Computed values

Li₂CaGeSe₄ (I-42m, tetragonal); r²SCAN; volume: 23 Å³/atom
Sc₂CuS (R-3m, rhombohedral); r²SCAN; volume: 18 Å³/atom